Formula  Space group  System  Method  Result
Sc₄PdIn₃  -  (110) surface slab, about 9 Å thick (on the ordered crystal's own axes)  HSE12s  work function 3.80 eV
Ag3Zn2Al6  R-3m  Sn substituting for Zn, 1 in 8  r2SCAN meta-GGA  density of states within about 0.4 eV of the Fermi level 0.313 states/eV per atom
TaMoSe₃Te  Cm, no. 8  2D sheet, 2 layers  HSE06+D3(BJ)  ionization potential 5.42 eV
CaCo₃Ga₂  P6/mmm, no. 191  Ti_Ca defect, 1 in 6  GGA-PBEsol  substitution energy 0.20 eV
YMnGe  -  (001) surface slab, about 14 Å thick (on the ordered crystal's own axes), with Ga for the outermost Y  HSE06 hybrid DFT  theoretical band gap 0.00 eV
ordered Sc₂CuGa₀.₅Al₀.₅  R3̄m, no. 166  Zn_Al defect, 1 in 4  GGA-PBEsol  density of states within about 0.4 eV of the Fermi level 0.794 states/eV per atom
Ba₇LaBi₂Se₄  P1, no. 1  middle pair  r2SCAN+SOC  density of states within about 0.4 eV of the Fermi level 0.692 states/eV per atom
tungsten tetraboride (WB₄)  P6₃/mmc, no. 194  (101̄0) surface plane, 5.1 Å film  HSE06 hybrid DFT  theoretical band gap 0.00 eV